Co1 Nb1 (Pm-3m, #221), ε_[111] = +1%, uniaxial; MACE-MPA-0 (machine-learned potential); energy relative to the unstrained cell: 0.463 meV/atom; uniaxial stress, positive in tension: 1.004 GPa
Re1 Se4 W1 (P-6m2, #187); DFT (LDA) (remark: doubtful: it includes the strain energy of another functional's geometry); energy of formation: -0.3 eV/atom
Sr2Pt5Cd5 (P-6m2); DFT-r2SCAN (remark: doubtful: it includes the strain energy of another functional's geometry); energy of formation: -0.5 eV/atom
ordered Mg0.5Cd0.5Cl2, two-dimensional crystal; DFT (LDA); ionization energy: 8.2 eV